Computed values

When Hg incorporated on the Cu sublattice (site 1 of 2) in Cu₃PS₄ [Pmn2₁] (1-in-12 replacement) is calculated with r2SCAN+rVV10, the substitution energy is 2.0 eV.
When Br incorporated on the Se sublattice in Hg₂SeTe [P4̄m2] (1-in-8 replacement) is calculated with r2SCAN+SOC (remark: doubtful: it includes the strain energy of another functional's geometry), the substitution energy is -0.1 eV.
When In incorporated on the Al sublattice (next to 1 N) in Al₈C₃N₄ [R3̄m] (1-in-24 replacement) is calculated with TM (remark: doubtful: it includes the strain energy of another functional's geometry), the substitution energy is 2.7 eV.
We ran r2SCAN+rVV10 on Cl incorporated on the O sublattice (5-fold site) in Ba₂CuWO₆ [I4/mmm] (1-in-24 replacement) and found that its substitution energy is 1.9 eV.
We ran PET-OMat-S (machine-learned potential) on Fe substituting for Pd in Na2PdH4 [I4/mmm] (1 in 4) and found that its substitution energy is 2.2 eV.
We ran HSE06 on Nb incorporated on the Hf sublattice (site 3 of 3) in Hf₃TiO₈ [Pm] (1-in-12 replacement) (remark: doubtful: two programs disagree under PBEsol) and found that its substitution energy is 2.7 eV.
When Si incorporated on the N sublattice in InGaNAs [Pmc2₁] (1-in-8 replacement) is calculated with PBEsol, the substitution energy is 1.8 eV.
We ran PBEsol on In incorporated on the Tl sublattice (site 1 of 2) in Tl₆SI₄ [P4/mnc] (1-in-24 replacement) and found that its substitution energy is 0.3 eV.
When Hg substituting for In (14-fold site) in Ca4MgIn3 [R-3m] (1 in 12) is calculated with r2SCAN, the substitution energy is 0.1 eV.
We ran r2SCAN on F incorporated on the O sublattice (site 2 of 3) in Ba₂Ir₃O₈ [C2/m] (1-in-16 replacement) and found that its substitution energy is -0.8 eV.
We ran PBEsol on Bi substituting for Pr in KPrS2 [R-3m] (1 in 7) (remark: doubtful) and found that its substitution energy is 4.0 eV.
We ran BEEF-vdW on Sn incorporated on the Sb sublattice (site 2 of 3) in Ga₄PSb₃ [R3m] (1-in-12 replacement) (remark: doubtful: it includes the strain energy of another functional's geometry) and found that its substitution energy is 0.6 eV.
When In substituting for Ge (4-fold site) in Sr2ScIr4Ge3 [P-4m2] (1 in 12) is calculated with PBEsol, the substitution energy is 0.0 eV.
When Si incorporated on the As sublattice in BaZrAs₂O₈ [P3̄] (1-in-6 replacement) is calculated with r2SCAN, the substitution energy is -2.5 eV.
When Ti incorporated on the Cd sublattice in CdIn₂O₄ [I4₁/amd] (1-in-4 replacement) is calculated with r2SCAN+D3(BJ)-ATM, the substitution energy is -2.4 eV.
We ran BEEF-vdW on Al incorporated on the Zn sublattice (site 3 of 4) in Cd₃Zn₄O₇ [Cm] (1-in-12 replacement) (remark: doubtful: it includes the strain energy of another functional's geometry) and found that its substitution energy is -3.4 eV.
We ran HSE06 on P incorporated on the Si sublattice (site 4 of 5) in Si₅C₇ [Pmm2] (1-in-20 replacement) (remark: doubtful: it includes the strain energy of another functional's geometry) and found that its substitution energy is 1.4 eV.
When vanadium incorporated on the Ga sublattice in D03 Fe₃Ga (1-in-8 replacement) is calculated with r2SCAN (remark: doubtful), the substitution energy is -0.5 eV.
We ran PBEsol on Zn incorporated on the Ga sublattice in ScIrGa [Pnma] (1-in-8 replacement) and found that its substitution energy is 0.7 eV.
We ran r2SCAN on Sc incorporated on the Zr sublattice (8-fold site) in Zr₅NiSb₃ [P6₃/mcm] (1-in-20 replacement) and found that its substitution energy is -0.1 eV.
We ran PBEsol on S substituting for I (next to 6 Ca) in SrCaNI [P-6m2] (1 in 8) and found that its substitution energy is 1.1 eV.
When Cd substituting for Zn (site 1 of 2) in MgZn2Te3 [P21] (1 in 8) is calculated with HSE06 (remark: doubtful: it includes the strain energy of another functional's geometry), the substitution energy is 0.1 eV.
We ran r2SCAN+rVV10 on S incorporated on the Te sublattice (3-fold site) in In₃Te₄ [R3̄m] (1-in-16 replacement) and found that its substitution energy is -0.5 eV.
We ran BEEF-vdW on Si incorporated on the Ge sublattice in Ti₂PtNiGe₂ [P4̄m2] (1-in-8 replacement) (remark: doubtful: it includes the strain energy of another functional's geometry) and found that its substitution energy is -0.2 eV.